DFT-r2SCAN predicts that Nb3HC2O [P-3m1] has a volume per atom of 10.9 A^3/atom.
DFT-r2SCAN gives rhombohedral As2 Cs1 Pa1 Sc2 Te2 [R-3m, #166] a calculated bandgap of 0.00 eV.
DFT-PBEsol predicts that the (110) surface of CsCl-type RuSi [Pm-3m] has a work function φ of 5.04 eV.
DFT-r2SCAN predicts that the (31-1) surface plane of monoclinic Sc2Zr2N3 (scandium zirconium nitride) [C2/m, #12] has a r²SCAN adsorption energy of H of -0.98 eV.
DFT-r2SCAN gives rock-salt ZrN [Fm-3m, #225] a weighted surface energy γ̄ (Wulff shape) of 1.62 J/m², an area fraction of the dominant facet family in the Wulff shape of 93 %, a particle flatness (Wulff model) of 1, an elongation of the equilibrium morphology of 1, a Wulff shape sphericity Ψ of 0.82 and a formation energy E_f of 5 nm NPs of -1.764 eV per atom.
DFT-r2SCAN gives cubic MgRuGa2 intermetallic [Fm-3m, #225] an enthalpy of formation of -0.15 eV per atom.
DFT-r2SCAN gives rhombohedral LuNi3Cu2 intermetallic [R3m, #160] a D_calc of 10.22 g/cm3, an energy above the lowest-energy combination of other phases of 18 meV atom⁻¹, an atomization energy per atom of 4.60 eV per atom and a Fermi-level density of states of 0.52 per eV per atom.
DFT-r2SCAN gives orthorhombic AgTa2Se4 (silver tantalum selenide) [Pmm2, #25] a D_calc of 7.68 g/cm3 and an atomization energy per atom of 4.89 eV per atom.
DFT-r2SCAN gives the (010) surface plane of orthorhombic BaIrSb2 (barium iridium antimonide) [Cmcm, #63] an E_surf of 0.59 J/m².
DFT-r2SCAN predicts that orthorhombic MgBeS2 (magnesium beryllium sulfide) [Pna21, #33] has a magnetic moment per atom of 0.00 μ_B/atom.
r2SCAN+rVV10 gives rhombohedral Bi3 S6 Sb1 [R-3m, #166] a calculated minimum direct band gap of 0.71 eV.
DFT-r2SCAN gives the (210) surface plane of cubic Ca3InO (calcium indium oxide) [Pm-3m, #221] an E_surf of 0.91 J/m².